Simulation summary

Q: What does binary-encounter-Bethe (BEB) theory on G0W0 levels//ωB97X-D3(BJ) give for gaseous Pt(CO)2(SMe2) (name: dicarbonyl(dimethyl sulfide)platinum) (remark: not checked against measurements)?
A: The 10 eV total electron ionisation (EI) cross-section is 0.875 Å², the 12 eV total electron ionisation (EI) cross-section is 2.31 Å², the 15 eV total electron ionisation (EI) cross-section is 4.54 Å², the 20 eV total electron ionisation (EI) cross-section is 9.49 Å², the 30 eV total electron ionisation (EI) cross-section is 16.7 Å² and the 50 eV total electron ionisation (EI) cross-section is 22.6 Å².

Q: What does binary-encounter-Bethe (BEB) theory on G0W0 levels//ωB97X-D3(BJ) give for gaseous Pt(C2Me2)(CO)2 (name: (2-butyne)dicarbonylplatinum) (remark: not checked against measurements)?
A: The 10 eV total electron ionisation (EI) cross-section is 0.497 Å², the 12 eV total electron ionisation (EI) cross-section is 1.82 Å², the 15 eV total electron ionisation (EI) cross-section is 3.99 Å², the 20 eV total electron ionisation (EI) cross-section is 8.85 Å², the 30 eV total electron ionisation (EI) cross-section is 16.1 Å² and the 50 eV total electron ionisation (EI) cross-section is 22.0 Å².

Q: What does binary-encounter-Bethe (BEB) theory on Hartree-Fock orbitals with an ωB97M-V threshold give for gaseous AuI2 (name: gold diiodide) (remark: not checked against measurements)?
A: The 10 eV total electron ionisation (EI) cross-section is 0.364 Å² and the 12 eV total electron ionisation (EI) cross-section is 1.45 Å².

Q: What does binary-encounter-Bethe (BEB) theory on Hartree-Fock orbitals with an ωB97M-V threshold give for gaseous BBr3(NHMe2) (name: tribromo(dimethylamine)boron) (remark: not checked against measurements)?
A: The 10 eV total electron ionisation (EI) cross-section is 0.114 Å², the 12 eV total electron ionisation (EI) cross-section is 1.32 Å², the 15 eV total electron ionisation (EI) cross-section is 4.20 Å², the 20 eV total electron ionisation (EI) cross-section is 9.07 Å², the 30 eV total electron ionisation (EI) cross-section is 15.6 Å² and the 50 eV total electron ionisation (EI) cross-section is 20.6 Å².

Task: estimate the binary-encounter-Bethe (BEB) theory on Hartree-Fock orbitals with an ωB97M-V threshold result for gaseous CuCl(NMe3) (name: chloro(trimethylamine)copper) (remark: not checked against measurements; its ionization threshold is unsure).
Answer: 10 eV total electron ionisation (EI) cross-section 0.161 Å², 12 eV total electron ionisation (EI) cross-section 0.831 Å², 15 eV total electron ionisation (EI) cross-section 2.01 Å² and 20 eV total electron ionisation (EI) cross-section 4.86 Å²

Task: estimate the binary-encounter-Bethe (BEB) theory on Hartree-Fock orbitals with an ωB97M-V threshold result for gaseous BMe2(NC4H8) (name: dimethyl(pyrrolidino)borane) (remark: not checked against measurements).
Answer: 10 eV total electron ionisation (EI) cross-section 0.221 Å², 12 eV total electron ionisation (EI) cross-section 0.592 Å², 15 eV total electron ionisation (EI) cross-section 2.03 Å², 20 eV total electron ionisation (EI) cross-section 6.29 Å², 30 eV total electron ionisation (EI) cross-section 12.7 Å² and 50 eV total electron ionisation (EI) cross-section 18.3 Å²

Q: What does binary-encounter-Bethe (BEB) theory on Hartree-Fock orbitals with an ωB97M-V threshold give for gaseous ZrMeCl (name: chloro(methyl)zirconium) (remark: not checked against measurements; its ionization threshold is unsure; a ground state's spin is unsure)?
A: The 10 eV total electron ionisation (EI) cross-section is 0.989 Å² and the 12 eV total electron ionisation (EI) cross-section is 1.73 Å².

Q: What does binary-encounter-Bethe (BEB) theory on Hartree-Fock orbitals with an ωB97M-V threshold give for gaseous CuH(dmap) (name: (1-dimethylamino-2-propoxo)hydridocopper) (remark: not checked against measurements)?
A: The 10 eV total electron ionisation (EI) cross-section is 0.220 Å² and the 12 eV total electron ionisation (EI) cross-section is 0.740 Å².

Task: estimate the binary-encounter-Bethe (BEB) theory on G0W0 levels//ωB97X-D3(BJ) result for gaseous AsH(CF3) (name: hydrido(trifluoromethyl)arsenic) (remark: not checked against measurements).
Answer: 10 eV total electron ionisation (EI) cross-section 0.00729 Å², 12 eV total electron ionisation (EI) cross-section 0.240 Å², 15 eV total electron ionisation (EI) cross-section 0.894 Å², 20 eV total electron ionisation (EI) cross-section 2.35 Å², 30 eV total electron ionisation (EI) cross-section 5.10 Å² and 50 eV total electron ionisation (EI) cross-section 7.73 Å²

Q: What does binary-encounter-Bethe (BEB) theory on Hartree-Fock orbitals with an ωB97M-V threshold give for gaseous Pd(OH)(hfac) (name: (hexafluoroacetylacetonato)(hydroxo)palladium) (remark: not checked against measurements)?
A: The 10 eV total electron ionisation (EI) cross-section is 0.0432 Å², the 12 eV total electron ionisation (EI) cross-section is 0.336 Å², the 15 eV total electron ionisation (EI) cross-section is 1.10 Å², the 20 eV total electron ionisation (EI) cross-section is 3.42 Å², the 30 eV total electron ionisation (EI) cross-section is 9.46 Å² and the 50 eV total electron ionisation (EI) cross-section is 16.6 Å².

Q: What does binary-encounter-Bethe (BEB) theory on G0W0 levels//ωB97X-D3(BJ) give for gaseous InH3(PH3) (name: trihydrido(phosphine)indium) (remark: not checked against measurements)?
A: The 10 eV total electron ionisation (EI) cross-section is 0.0124 Å², the 12 eV total electron ionisation (EI) cross-section is 0.854 Å², the 15 eV total electron ionisation (EI) cross-section is 2.27 Å², the 20 eV total electron ionisation (EI) cross-section is 4.89 Å², the 30 eV total electron ionisation (EI) cross-section is 8.19 Å² and the 50 eV total electron ionisation (EI) cross-section is 10.5 Å².

Q: What does binary-encounter-Bethe (BEB) theory on G0W0 levels//ωB97X-D3(BJ) give for gaseous AsH2(iPr) (name: isopropylarsine) (remark: not checked against measurements)?
A: The 10 eV total electron ionisation (EI) cross-section is 0.130 Å², the 12 eV total electron ionisation (EI) cross-section is 0.656 Å², the 15 eV total electron ionisation (EI) cross-section is 2.31 Å², the 20 eV total electron ionisation (EI) cross-section is 5.65 Å², the 30 eV total electron ionisation (EI) cross-section is 10.3 Å² and the 50 eV total electron ionisation (EI) cross-section is 13.5 Å².